Computed values

- Zn4ZrP2As2 (space group P4/mmm): DFT (LDA) formation energy per atom -0.28 eV/atom
- InGa2P3 (space group Cmc21): DFT-PBEsol formation energy per atom -0.31 eV/atom
- Pb4Hf2TiSnO12 (space group I4mm): MACE-MPA-0+D3(BJ) (machine-learned potential) formation energy per atom -2.43 eV/atom
- Ta2NbV3N6 (space group P-6): DFT-PBEsol formation energy per atom -1.28 eV/atom